compound	symmetry	functional	ε_∞ (HSE06)
AsCrO6Sn	P-31c, trigonal	HSE06, on the structure from r²SCAN+U	4.37
Ag2Al2SeS3	C2	HSE06, on the structure from r²SCAN	5.22